Q: What does rev-vdW-DF2 give for the band of the N-C stretch of CH3 bonded to N (mixed with the N-C stretch of CH2 bonded to C and N; the higher in wavenumber of 2 such; 3 modes per cell) at the reacting site after the step O-H* + Hf(NEtMe)4 → O-Hf(NEtMe)3* + HNEtMe on (OH + H)/Ge(100)-(2×1) with one pair on every dimer and all pairs oriented alike along the row (A_cell = 1.3 nm²) (remark: not checked against measurements; the product may have lower forms)?
A: The surface-normal component of the infrared intensity per cell is 32 km/mol.

Task: estimate the DD-PBE0 on HSE06 geometries result for the complex formed by strontium at the hafnium position and silicon at the hafnium position in ordered Hf0.5Zr0.5O2 (No. 7) (polar orthorhombic phase, Hf and Zr in alternate (001) planes, charge -1, spin 1/2, about C1 symmetry, nucleus: Hf with 7 O at 2.07 to 2.21 Å, 2.14 Å from the atom with the most spin) (remark: this charge is never the stable one).
Answer: ∫(ρ↑ − ρ↓) dV over the atom's Voronoi cell -0.008 electrons

Q: What does r2SCAN+rVV10 give for a free-standing (001) film of 10 cation layers cut from rutile (P42/mnm) GeO2 (2×2 cell, with 8 H2O taken up on each face per 78 Å² cell) (remark: not checked against measurements; sensitive to the arrangement of H; the k-mesh can miss a band edge)?
A: The mean electron affinity χ of the two faces, referenced to the bulk conduction band minimum is 3.80 eV.

Q: What does r2SCAN+rVV10 give for a C atom (in C2H3O2; bonded to 3 H and C) of reacted acetic acid (split into C2H3O2 (on Zn) and H (on O)) on bare wurtzite ZnO(10-10) surface (at a coverage of 0.75/nm²) (remark: other products may be lower)?
A: The bond distance R(C–H) is 1.09 Å, the bond distance R(C–C) is 1.50 Å and the height above the topmost non-hydrogen atom of the adsorbate-free surface is 3.7 Å.

Task: estimate the r2SCAN+rVV10//rev-vdW-DF2 result for HCl adsorbed on the silicon-terminated (112) face of tetragonal WSi2 already covered with 7.2 oxygen atoms per square nanometer (lateral cell area: 1.24 nm²) (remark: the same calculation in rev-vdW-DF2 missed its lab check on clean surfaces; the surface itself rearranges; the layer rearranges into a lower form than its reference; the layer has a lower arrangement that the search missed; the search may have missed a lower arrangement of the layer; may include a further rebuilding of the surface).
Answer: surface binding energy of the adsorbate, Eb (negative if bound) -0.23 eV and shift in adsorption energy vs. the clean surface (positive if weaker) 0.05 eV

Q: What does r²SCAN give for ruthenium at the titanium position in rhombohedral BaTiO3?
A: The Bader charge of the Ru atom in charge state +4 is 2.43 e, the Bader charge of the Ru atom in charge state +3 is 2.33 e, the Bader charge of the Ru atom in charge state +2 is 2.21 e, the Bader charge of the Ru atom in charge state +1 is 2.08 e, the Bader charge of the Ru atom in charge state 0 is 1.84 e and the Bader charge of the Ru atom in charge state -1 is 1.59 e.

Q: What does r²SCAN give for the complex formed by hydrogen at an interstitial site and selenium at the phosphorus position in InP (charge 0, atom: In with 1 H at 1.90 Å, 3 P at 2.54 Å and 1 Se at 3.13 Å, 1.9 Å from the defect)?
A: The ground-state Bader charge of In is 0.87 e and the shift in the QTAIM atomic charge of In from its value in the defect-free crystal is 0.05 e.

Task: estimate the r2SCAN+rVV10 result for the band of the umbrella of CH3 bonded to N (mixed with the antisymmetric deformation of CH3 bonded to Si; 2 modes per cell) at the reacting site after the step SiMe3(NMe2) → SiMe3* + NMe2* on bare Cu(100) (1.0 nm² cell) (remark: the product may have lower forms).
Answer: proportion of the band due to the named motion 72 %

Task: estimate the rev-vdW-DF2 result for Al(C2H5)(dmap) adsorbed on Al/Cu-terminated η2-CuAl(001) (axes b < c < a) (dmap: 1-dimethylamino-2-propoxide).
Answer: length of the Al–N bond in the adsorbed state 2.11 Å and longest C-N bond length in the adsorbate 1.49 Å

Q: What does LAK on r2SCAN geometries give for an O atom (bonded to 3 Ga; 2.94 Å from the defect) at an O vacancy holding two H (charge +2; as one H on metal and a hydroxyl; the missing O was bonded to 3 Ga; nearest metals Ga at 1.8 Å, Ga at 1.9 Å, Ga at 2.3 Å, Ga at 3.0 Å and Ga at 3.7 Å) in amorphous Ga2O3 (a-Ga2O3) (remark: such values missed their lab check; a learned potential made the glass)?
A: The ¹⁷O quadrupole coupling constant (C_Q) is 5.78 MHz.

Q: What does r2SCAN+rVV10 give for the reaction O-WF3(OH)2* + H2O → O-WF2(OH)3* + HF (co-reactant's ligand exchange; following O-H* + WF6 → O-WF5* + HF and then O-WF5* + H2O → O-WF4(OH)* + HF and then O-WF4(OH)* + H2O → O-WF3(OH)2* + HF; the grafted W is bonded to one O of the surface) on α-cristobalite SiO2(101) at a hydroxyl coverage of 4.9 nm⁻² (one OH per silanol Si) (lateral cell size 1.63 nm²)?
A: The ε_HOMO of the starting slab relative to the vacuum level is -8.56 eV, the lowest unoccupied eigenvalue of the slab prior to the step (E_vac = 0) is -4.22 eV and the change in outward electric dipole moment per cell on forming the activated complex from the unreacted surface is 0.67 e Å.

Task: estimate the r²SCAN result for an O atom (bonded to 2 In and 1 Ga; 3.75 Å from the defect) at interstitial H (charge -1; as a hydroxyl; nearest metals Zn at 2.6 Å, Ga at 2.7 Å, In at 2.7 Å, In at 2.7 Å and Zn at 3.1 Å) in amorphous phase of In-Ga-Zn-O with 2:1:1 cation stoichiometry (remark: such values missed their lab check; a learned potential made the glass; it may ionize in a larger cell; metals trap two of the electrons, and in HSE06 such forms are almost never as stable as charge +1).
Answer: ¹⁷O quadrupole coupling constant (C_Q) 4.92 MHz and asymmetry parameter η of the electric field gradient tensor 0.06

Q: What does r2SCAN ΔSCF on r2SCAN+rVV10 geometries give for a C atom (bonded to H, 2 C and Zr, and to Ru of the surface) of intact adsorbed ZrCp(NMe2)3 on pristine ruthenium (0001) substrate (at a coverage of 0.99/nm²) (remark: not checked against measurements; partly dissociated, with a bond stretched by over 18%)?
A: The core-level C 1s binding-energy shift (relative to C bonded to H, 2 C and Zr in gaseous ZrCp(NMe2)3, after adding the adsorbate-free surface's work function) is -0.31 eV, the initial-state part of the C 1s shift (relative to C bonded to H, 2 C and Zr in gaseous ZrCp(NMe2)3, after adding the adsorbate-free surface's work function) is 2.16 eV and the final-state (screening) part of the C 1s shift (relative to C bonded to H, 2 C and Zr in gaseous ZrCp(NMe2)3, after adding the adsorbate-free surface's work function) is -2.47 eV.

Q: What does HSE06 on r2SCAN geometries give for an O atom (neighbours Zn at 2.06 Å (which has 4 O), In at 2.16 Å (5 O), In at 2.21 Å (3 O), In at 2.22 Å (5 O); 3.08 Å from the defect) at an O vacancy holding one H (charge 0; as H on metal; the missing O was bonded to 2 In and 1 Ga; nearest metals Ga at 1.9 Å, In at 2.3 Å, In at 2.4 Å, In at 2.9 Å and Ga at 3.2 Å) in low-density amorphous InGaZnO4 (5.24 g/cm³) (remark: not checked against measurements; a learned potential made the glass; this form is never the stable one in HSE06)?
A: The Fermi contact coupling A_iso of ¹⁷O is -137 MHz, the oxygen-17 principal hyperfine parameter A of smallest magnitude is -122 MHz, the principal ¹⁷O hyperfine coupling constant of intermediate magnitude is -122 MHz and the oxygen-17 principal hyperfine parameter A of largest magnitude is -168 MHz.

Task: estimate the r²SCAN result for an O atom (bonded to 2 In and 1 Ga; 2.44 Å from the defect) at an O vacancy (charge +2; the missing O was bonded to 1 In and 2 Ga; nearest metals In at 1.9 Å, Ga at 2.0 Å, Ga at 2.6 Å, Ga at 2.7 Å and In at 3.3 Å) in amorphous In-Ga-O with In:Ga = 1:5 (remark: not checked against measurements; a learned potential made the glass; includes a lasting rearrangement of the glass; without the cell's charged background, about 0.2 eV higher per unit of positive charge; with the core hole its sign may differ).
Answer: initial-state O 1s core-level binding energy shift relative to the O average in the defect-free film -0.33 eV and initial-state O 1s core-level shift (CLS) from the same atom's binding energy in the pristine structure 0.06 eV

Q: What does r2SCAN molecular dynamics give for one impact of a neutral 75 eV Ar atom on Si(100)-(2×1) surface with all dimers doubly occupied by Cl (one per dimer atom) (θ = 0°, impact point 0.1 Å from the topmost atom, Cl, trajectory 0.10 Å from Cl sitting 1.9 Å above the top and 0.67 Å from top-level Si, T = 0 K) (remark: not checked against measurements; the slab is thin for this impact; not converged with the k-mesh; a longer run might end differently; one trajectory, not a mean)?
A: The number of the slab's bonds left broken between the atoms that remain, after relaxing is 25 and the number of new bonds in the slab between the atoms that remain, after relaxing is 33.